| crystal | space group | functional | density of states within about 0.4 eV of the Fermi level [states/eV per atom] |
|---|---|---|---|
| CaPd₂Si₂ | I4/mmm, tetragonal | PBE | 0.507 |